DFT results

Crystal  System  Functional  Remark  Segregation energy at the most favorable site relative to the corresponding bulk Al$_3$Sc site, negative if segregating [eV]
Cl on the Al site at the Σ5 (310)[001] symmetric tilt grain boundary of L1_2 Al$_3$Sc  solute coverage 0.95 atoms/nm²  RPBE  not checked against measurements  -1.76